First-principles data

We ran DFT-HSE06 on the N-decorated V_O near the interface between amorphous Al2O3 and the (-201) face of β-Ga2O3 (1.1 Å into the a-Al2O3 from interface 1) (remark: one site in one model; a metastable level; this method missed its lab check) and found that its transition level above valence band of β-Ga2O3 (+2/+1) is 2.11 eV and its transition level above valence band of β-Ga2O3 (+1/0) is 1.81 eV. When Ca_Rh in Rh [Fm-3m] is calculated with PBEsol on r2SCAN geometries (remark: not checked against measurements), the solution energy (against bulk Ca) is 0.65 eV. We ran ωB97M-V/SMD//B3LYP-D4 on the fourth transition state in the aqueous cleavage of the Ge-N bond of GeF3-NHGe(OH)3 (a cluster model of the oxidised surface of a nitride of Ge) by water (3 further explicit waters, in pure water, associative path; at this point: Ge-O forms) and found that its Ge-N Wiberg bond order (bond to the leaving group) is 0.50, its intrinsic atomic orbital charge on the central Ge is 1.85 e, its intrinsic atomic orbital charge on the leaving N is -0.89 e and its Ge-O Wiberg bond order (forming bond) is 0.04. We ran PW6B95-D3(BJ)//ωB97X-D3(BJ) on the gas-phase silylation Co(tmeda)Cl2 + SiHCl3 → Co(SiCl3)(tmeda)Cl + HCl (tmeda: tetramethylethylenediamine) (remark: not checked against measurements) and found that its reaction enthalpy at 298 K is 96.6 kJ/mol. We ran DFT-HSE06 on vanadium (V, which isn't a vacancy) on Ga's site in GaAl7N8 [Cm] (an ordered alloy) and found that its distance from the V atom to its nearest neighbour, N (charge -1) is 2.04 Å and its displacement of the V atom from the lattice site (charge -1) is 0.07 Å. We ran r2SCAN-D4//ωB97X-D3(BJ) on the gas-phase dissociative ionization e⁻ + VHEt3 → VEt3 + H⁺ + 2 e⁻ (remark: not checked against measurements) and found that its thermochemical threshold energy at 0 K is 15.89 eV. We ran RPBE on rescaled r2SCAN geometries on a free-standing 0.47 nm diameter [100] nanowire of HfSi2 [Cmcm] (4 atoms per repeat, as HfSi3) and found that its largest atomic magnetic moment is 0.37 μB, its lowest atomic magnetic moment (negative if opposed to the largest) is 0.03 μB and its net sum of the atomic magnetic moments (per 4-atom cell) is 0.46 μB. We ran DFT-r2SCAN on a Ga atom (bonded to 4 O; 2.97 Å from the defect) at interstitial H (charge -1; as H on metal; nearest metals Ga at 1.6 Å, Ga at 2.1 Å, In at 2.9 Å, Ga at 3.0 Å and Ga at 3.0 Å) in amorphous In-Ga oxide (In:Ga = 1:5) (remark: such values missed their lab check; a learned potential made the glass; usually not the lowest form at this charge; the sign means little, as η is near 1) and found that its quadrupole coupling C_Q of ⁷¹Ga is -10.7 MHz and its field-gradient asymmetry η is 0.97.